Calculated properties

## V_In–3H complex near the interface of a-HfO2 on a-In3GaZn2O8, 3.2 Å into the amorphous In3GaZn2O8 from interface 1
r2SCAN results
remark: one site in one model; not checked against measurements
binding energy (positive if bound) relative to 3 separate atoms of interstitial H 6.3 Å into the amorphous In3GaZn2O8 (Fermi level at mid-gap of amorphous In3GaZn2O8): 2.41 eV
binding energy (positive if bound) relative to 3 separate atoms of interstitial H 6.3 Å into the amorphous In3GaZn2O8 (Fermi level at the CBM of amorphous In3GaZn2O8): 2.78 eV

## Pt_2/(2×2)-O/Ru(0001) (θ_O = 0.25 ML, O at hcp sites), unreacted with the surface
r²SCAN+rVV10 results
remark: this method missed its lab check; rests on an intact structure that is metastable against reacting with the surface; the slab's magnetism may be an artefact
energy of the heaped or upright form less the flat-lying form: 2.48 eV

## reaction Ru(PF3)* → Ru* + PF3* on Ru/Si-terminated CsCl-type RuSi(110)
rev-vdW-DF2 results
remark: this method puts whole depositions too far uphill
reaction energy (each species adsorbed separately): 0.12 eV

## an isolated pair of neutral Xe and Hf atoms, lowest electronic state found
scalar-relativistic r²SCAN results
energy of the next electron configuration found above the lowest (2.8 Å apart): 0.07 eV
energy of the next electron configuration found above the lowest (3 Å apart): 0.08 eV
energy of the next electron configuration found above the lowest (3.25 Å apart): 0.05 eV
energy of the next electron configuration found above the lowest (3.5 Å apart): 0.02 eV

## pair of neutral Kr and Pb atoms in vacuum, lowest electronic state found, relative to the separate atoms
scalar-relativistic LDA results
remark: not checked against measurements; lacks spin-orbit coupling, which matters here
interaction energy (1.8 Å apart): 12.24 eV
interaction energy (2 Å apart): 5.648 eV
interaction energy (2.2 Å apart): 2.416 eV
interaction energy (2.4 Å apart): 0.860 eV
interaction energy (2.6 Å apart): 0.149 eV
interaction energy (2.8 Å apart): -0.141 eV

## the gas-phase dissociative ionization e⁻ + C2F5 → CF3CF⁺ + F + 2 e⁻, parent molecule: pentafluoroethyl radical
PBE0-D3(BJ)//ωB97X-D3(BJ) results
remark: not checked against measurements
thermochemical threshold energy at 0 K: 15.16 eV

## amorphous Al2O3 film surface with an areal OH density of 7.2/nm², MoO2Cl2 adsorbed on a full inhibitor layer of acetic acid (bound by AcOH + OH* → C2H3O2* + H2O; 5.4 per nm²), less one molecule per cell,, 1.11 nm² cell, gas at 10 Pa
transition-state theory on r²SCAN+rVV10 results
remark: not checked against measurements; one patch of a glass that a learned potential made; the reference layer relaxed to a lower form; the slab has a lower form; with estimated vibrations
log10 of the equilibrium fractional coverage by the intact molecule, ignoring reactions (400 °C): -4.9

## hydrogen-covered 2×1 silicon (001) surface, band of the Si-H stretch of SiH bonded to three Si (2 modes per cell) at the reacting site before the step BH3(g) + H* → BH2* + H2(g) (at a surface Si atom), 2.4 nm² cell
r²SCAN+rVV10 results
remark: not checked against measurements; this method's intensities are noisy on Si and Ge, and weak ones by twofold or more
infrared intensity (per cell, field normal to the surface): 34 km/mol

## wurtzite GaN alloyed with Mg and Zr at 16.7% and 16.7% of the cation sites, respectively, (0001) film at -2% biaxial strain, one quasi-random Ga32Mg8Zr8N48 cell
r²SCAN+rVV10 results
mean Bader charge of Ga: 1.65 e
mean Bader charge of Mg: 1.69 e
mean Bader charge of Zr: 2.28 e
mean Bader charge of N: -1.76 e

## single Al_Si defect in the first atomic layer of Ni/Si-terminated NiSi(111), axes b < a < c
RPBE on rescaled rev-vdW-DF2 geometries results
remark: the same calculation in rev-vdW-DF2 missed its lab check on pure metals
substitution energy (Al taken from solid Al, Si returned to solid Si): -0.09 eV
segregation energy (from the like site 4.9 Å deep, negative if this site is favored): 0.01 eV

## shorted capacitor of polar (Pca21) Hf0.5Zr0.5O2 (001) on Ti-ended TiN(111) and under W(110), 8 cation planes thick, ordered alloy, rock-salt TiN and bcc W strained to fit the film, abrupt single-domain model, polarization counted from cubic fluorite, polarized toward the top interface
r²SCAN+rVV10 results
remark: not checked against measurements
out-of-plane polarization in the film's middle as a share of the bulk's: 115 %

## low quartz (SiO2), sodium in an interstitial position (Na_i)
DD-RSH-CAM results
remark: a lower state may be missing; this method missed its lab check on levels
emission width at 300 K (hole capture at charge 0): 1.20 eV

## iPrOH adsorbed on 4H-SiC(0001), with one OH on each top Si atom, coverage 1.02 per nm², intact
r²SCAN+rVV10 results
remark: an idealized termination
shortest hydrogen bond (O-H···O, from the surface's H to the acceptor): 1.60 Å
largest change in C-O bond length on adsorption: 0.011 Å
largest change in O-H bond length on adsorption: 0.011 Å

## non-crystalline In–Ga–Zn oxide with [In]:[Ga]:[Zn] = 2:1:1, O atom (bonded to 3 In and 1 Ga; 2.92 Å from the defect) at an O vacancy holding one H (charge -1; as H on metal; the missing O was bonded to 1 In, 1 Ga and 1 Zn; nearest metals Zn at 1.9 Å, In at 2.2 Å, Ga at 2.4 Å, Ga at 3.0 Å and Ga at 3.4 Å)
r2SCAN results
remark: such values missed their lab check; a learned potential made the glass; metals trap two of the electrons, and in HSE06 such forms are almost never as stable as charge +1; includes a lasting rearrangement of the glass
quadrupole coupling C_Q of ¹⁷O: -2.64 MHz
field-gradient asymmetry η: 0.86

## intermediate IM2 in the attack of HCl on WO2(OH)-OWO2OH (a molecular model of WO3) leading to W–O cleavage in water, 3 further explicit waters, etchant at 1 mol/L, its parts already together, a path on which the metal first binds the new group; at this point: with the bond whole and a new group other than water on the metal
B3LYP-D4/C-PCM results
W-O distance (bond to the leaving group): 2.280 Å
W-Cl distance (new bond): 2.410 Å
angle between the new bond and the bond to the leaving group: 81 degrees

## subsurface interstitial S under the Al-terminated RuAl(100) surface, 1.4 S atoms/nm², most stable site up to 2.15 Å deep
rev-vdW-DF2 results
remark: a host atom moved far off its site; metastable, as a structure with a displaced host atom lies over 1 eV lower
largest displacement of a host atom: 1.42 Å
strain energy of the host lattice: 3.53 eV